* Sc2Mn2Fe3CoC2 (Fmmm, No. 69): HSE12 density of states within about 0.4 eV of the Fermi level 0.230 states/eV per atom, spin polarisation near the Fermi level -20.66 %, largest spin moment on one atom 3.287 μB
* ordered MoS0.5Se0.5Te (Cm, No. 8), two-dimensional crystal, 1L nanosheet: r2SCAN meta-GGA (remark: doubtful: it includes the strain energy of another functional's geometry) formation energy -0.55 eV per atom
* chalcopyrite MgSiAs2 (I-42d, No. 122), magnesium-site gold (Au_{Mg}), 1/16 substitution: r2SCAN meta-GGA lattice constant a 5.920 Å, lattice constant c 10.65 Å, mean distance from the doped site to its 4 nearest neighbours 2.563 Å, change in volume per atom -0.283 %
* CaSc4Pd5 (P4/mmm, No. 123): r2SCAN meta-GGA density of states within about 0.2 eV of the Fermi level 0.537 states/eV per atom
* Au3Ag3Al2 (P-62m, No. 189), gold-site mercury (Hg_{Au}), 1/9 substitution: DFT (PBEsol) density of states within about 0.4 eV of the Fermi level 0.225 states/eV per atom
* Rh3PtAl4 (P4/mmm), (110) surface, 6.2 Å film: HSE06 hybrid DFT density of states within about 0.2 eV of the Fermi level 0.334 states/eV per atom
* K2RuBr6 (C2/m, No. 12), neutral interstitial hydrogen (H_{i}), 36 atoms/cell: r²SCAN+rVV10 net spin moment of the cell 7 μB, largest spin moment on one atom 1.487 μB
* PdNiP (P4/nmm, No. 129): HSE06 hybrid DFT calculated band gap 0.00 eV